DFT results

Within r2SCAN, RuAsP (Pmn2₁) is found to have a mass per unit volume of 7.30 g cm⁻³, a ΔE vs. competing phases of 6 meV atom⁻¹ and a cohesive energy of the solid of 4.75 eV atom⁻¹. Experiment gives RuAsP (loellingite, Pnnm) a density of 7.41 g/cm³ (298 K).

Within r2SCAN+rVV10, Cu₂ReCl₆ (P321) is found to have a mass per unit volume of 4.50 g cm⁻³, a ΔE vs. competing phases of 29 meV atom⁻¹ and a cohesive energy of the solid of 3.48 eV atom⁻¹.

ordered GaAl₂O₅ (Pnnm) was studied in r2SCAN+rVV10, where its mass per unit volume equals 3.54 g cm⁻³, its ΔE vs. competing phases equals 136 meV atom⁻¹ and its cohesive energy of the solid equals 5.74 eV atom⁻¹.

Within r2SCAN, Zr2TiSi (P42/n) is found to have a mass per unit volume of 5.50 g cm⁻³, a cohesive energy of the solid of 5.69 eV atom⁻¹ and a density of states at the Fermi level of 0.838 per eV per atom.

ordered Li₄Ba₁.₅Sr₁.₅Si₂N₆ (P2) was studied in r2SCAN+rVV10, where its mass per unit volume equals 4.43 g cm⁻³, its ΔE vs. competing phases equals 9 meV atom⁻¹ and its cohesive energy of the solid equals 4.48 eV atom⁻¹.

V₂Ga₂C (P6₃/mmc) was studied in r2SCAN, where its mass per unit volume equals 6.44 g cm⁻³, its ΔE vs. competing phases equals -1 meV atom⁻¹, its cohesive energy of the solid equals 5.00 eV atom⁻¹ and its density of states at the Fermi level equals 0.51 per eV per atom.

RuIr₄Pd₂Hg₂CdGa₆ (Pmm2) was studied in r2SCAN, where its mass per unit volume equals 13.44 g cm⁻³, its cohesive energy of the solid equals 4.27 eV atom⁻¹ and its density of states at the Fermi level equals 0.26 per eV per atom.

SrCa₃Y₂Hf₈Zn₃Te₆ (I4/mmm) was studied in PBEsol, where its mass per unit volume equals 7.96 g cm⁻³, its ΔE vs. competing phases equals 34 meV atom⁻¹ and its density of states at the Fermi level equals 0.56 per eV per atom.

Within r2SCAN, YNiGe₂ (Cmcm) is found to have a mass per unit volume of 6.91 g cm⁻³, a ΔE vs. competing phases of -16 meV atom⁻¹, a cohesive energy of the solid of 4.88 eV atom⁻¹ and a density of states at the Fermi level of 0.39 per eV per atom.

ordered Mg₀.₂₅Cd₀.₂₅Zn₀.₅Te (I4̄2m) was studied in r2SCAN+rVV10, where its mass per unit volume equals 5.22 g cm⁻³, its ΔE vs. competing phases equals 17 meV atom⁻¹ and its cohesive energy of the solid equals 2.70 eV atom⁻¹.

CrB (chromium monoboride) (Pnma) was studied in r2SCAN, where its mass per unit volume equals 6.17 g cm⁻³, its ΔE vs. competing phases equals 30 meV atom⁻¹, its cohesive energy of the solid equals 5.21 eV atom⁻¹ and its density of states at the Fermi level equals 0.86 per eV per atom. In the lab, CrB (Cmcm) shows a density of 6.2 g/cm³ (single crystal).

Nb6Si2O11 (R-3m) was studied in r2SCAN, where its mass per unit volume equals 5.20 g cm⁻³, its ΔE vs. competing phases equals 103 meV atom⁻¹ and its cohesive energy of the solid equals 6.64 eV atom⁻¹.

Within r2SCAN+rVV10, ordered HgIn₁.₅Al₀.₅SnP₄ (P4̄) is found to have a mass per unit volume of 5.31 g cm⁻³, a ΔE vs. competing phases of 27 meV atom⁻¹ and a cohesive energy of the solid of 3.25 eV atom⁻¹.

Within r2SCAN, Ba₇MgIr₈F₄₈ (P1) is found to have a mass per unit volume of 6.23 g cm⁻³.

Within r2SCAN, CaBe₈N₆ (I4̄) is found to have a mass per unit volume of 2.80 g cm⁻³ and a cohesive energy of the solid of 5.10 eV atom⁻¹.

NaAl₇ON₇H (C2/m) was studied in r2SCAN, where its mass per unit volume equals 3.05 g cm⁻³, its ΔE vs. competing phases equals 48 meV atom⁻¹ and its cohesive energy of the solid equals 5.40 eV atom⁻¹.

Within r2SCAN, Be₂SiS₂Br₄ (Ibam) is found to have a mass per unit volume of 2.83 g cm⁻³, a ΔE vs. competing phases of 28 meV atom⁻¹ and a cohesive energy of the solid of 3.64 eV atom⁻¹.

Within r2SCAN, Sc₂Zr₇O₂N₈ (R3̄m) is found to have a mass per unit volume of 6.36 g cm⁻³, a ΔE vs. competing phases of 113 meV atom⁻¹, a cohesive energy of the solid of 7.02 eV atom⁻¹ and a density of states at the Fermi level of 0.19 per eV per atom.

Within r2SCAN, Li₃Cu(SO₄)₂·2H₂O (P1) is found to have a mass per unit volume of 2.48 g cm⁻³, a ΔE vs. competing phases of 31 meV atom⁻¹ and a cohesive energy of the solid of 4.16 eV atom⁻¹.

ZnBeSi2N4 (Pc) was studied in r2SCAN+rVV10, where its mass per unit volume equals 4.19 g cm⁻³, its ΔE vs. competing phases equals 30 meV atom⁻¹ and its cohesive energy of the solid equals 5.51 eV atom⁻¹.

RbSn₃₀MoSe₃₂ (P1) was studied in r2SCAN+rVV10, where its mass per unit volume equals 5.98 g cm⁻³, its ΔE vs. competing phases equals 34 meV atom⁻¹ and its cohesive energy of the solid equals 3.56 eV atom⁻¹.

Ti₂VPbSnC₂ (P3m1) was studied in r2SCAN, where its mass per unit volume equals 7.59 g cm⁻³, its cohesive energy of the solid equals 5.56 eV atom⁻¹ and its density of states at the Fermi level equals 0.504 per eV per atom.

Within r2SCAN+rVV10, YTeF (P6̄m2) is found to have a mass per unit volume of 6.25 g cm⁻³, a ΔE vs. competing phases of 50 meV atom⁻¹ and a cohesive energy of the solid of 5.48 eV atom⁻¹.

CaTh₂N₃F (R3̄m) was studied in r2SCAN+rVV10, where its mass per unit volume equals 8.28 g cm⁻³, its ΔE vs. competing phases equals 69 meV atom⁻¹ and its cohesive energy of the solid equals 6.60 eV atom⁻¹.